Simulation summary

Within TPSSh, Mg2Cd2ZnTe5 [I-4m2] is found to have a calculated bandgap energy of 2.09 eV.
Within TPSS, lithium zinc arsenide [F-43m] (at the lattice parameters of LiZnP) is found to have a calculated bandgap energy of 0.89 eV. Experimentally, unstrained LiZnAs (F-43m) has a band gap of 1.5 eV (direct).
Within HSE03, Zn2SeTe [P-4m2] (under uniaxial strain of +1.5% in the [001] direction, other dimensions fixed) is found to have a calculated bandgap energy of 1.70 eV. Experimentally, unstrained ZnSe0.5Te0.5 (alloy, F-43m) has a band gap of 2.12 eV.
Within HSE06 hybrid DFT, ZnMgSSe [R3m] (-2.4% biaxial strain in (10-10), no Poisson relaxation) is found to have a calculated bandgap energy of 3.20 eV.